HSE run on polar orthorhombic (Pca2_1) ZrO2, Gd on 6.25% of cation sites, Ga on 6.25% of cation sites, compensating O vacancies on 3.12% of O sites, fully relaxed Zr28Gd2Ga2O62 supercell, one special quasi-random structure (remark: not checked against measurements; 4f levels left out) finished: computed band gap (counting any defect levels) = 5.21 eV
HSE06 on r²SCAN+rVV10 geometries run on vacancy-compensated Al-doped Pca2₁ HfO2, Al on 6.25% of cation sites and vacancies on 1.56% of O sites, film constrained in plane to the (111) net of the polar phase, biaxially strained by -2%, own lowest-energy orientation, alloy modeled by one Hf30Al2O63 SQS (remark: not checked against measurements; the best-oriented polar phase is strongly distorted) finished: computed band gap (counting any defect levels) = 5.62 eV